## K2AgAuC4 in Pmmm
rMS-RPBEl results
remark: doubtful: it includes the strain energy of another functional's geometry
energy of mixing ΔE_mix (reference states: KAgC2 and KAuC2, both in space group P42/mmc): -0.350 meV per atom

## Mg2InSbO6 in R3, Bi atom occupying a Sb lattice site, dopant: Bi, 25%
HSE06 hybrid DFT results
calculated widest gap in the density of states around E_F: 3.583 eV
calculated HOMO-LUMO gap: 3.583 eV

## RuNiSi, (001) film, about 10 Å thick (on the ordered crystal's own axes), with Co for the outermost Ni
DFT (PBEsol) results
workfunction: 4.65 eV

## (100)-oriented ordered Ba0.5Sr0.5WO4 surface in I-4m2, 3.9-Å-thick slab
r2SCAN meta-GGA results
conduction band minimum below the vacuum level: 2.11 eV

## (100)-oriented Rb2PdSSe surface in Cmc2_1, 7.4-Å-thick slab
HSE06 hybrid DFT results
surface energy σ: 0.56 J m⁻²

## (11-20)-oriented Ti3NbC2N2 surface in R3m, 4.6-Å-thick slab
r2SCAN meta-GGA results
density of states within about 0.2 eV of the Fermi energy: 0.435 states/eV per atom

## (100)-oriented Mg2LaPt2 surface in I4/mmm, 8.1-Å-thick slab
HSE06 hybrid DFT results
workfunction: 3.47 eV

## (100)-oriented ordered ZnS0.4Te0.6 surface in I-4m2, 8.2-Å-thick slab
HSE12s results
remark: doubtful: it includes the strain energy of another functional's geometry
surface energy σ: 0.30 J m⁻²

## LaScRhSi2 in I-4m2, Al atom occupying a Si lattice site, 1 out of 10
r2SCAN meta-GGA results
density of states within about 0.4 eV of the Fermi energy: 0.415 states/eV per atom

## Gd2S3-type Sc2O3
DFT (PBEsol) results
formation enthalpy: -3.51 eV atom⁻¹
measured: Sc2O3 (Ia-3): formation enthalpy = -1906.7 kJ/mol, or -3.9523 eV/atom (298 K)

## V15Ru in Pm-3m, neutral V vacancy (site 4 of 4), 32-atom cell
r2SCAN meta-GGA results
density of states within about 0.4 eV of the Fermi energy: 1.331 states/eV per atom

## Ba2Bi2O2Te3 in C2/m, (010) surface, 4.3 Å film
DFT-LDA results
conduction band minimum below the vacuum level: 3.16 eV